Simulation summary

Within rev-vdW-DF2, Bi2 Ge1 S2 Te2 in R3m is found to have a ΔEf of -0.05 eV atom⁻¹.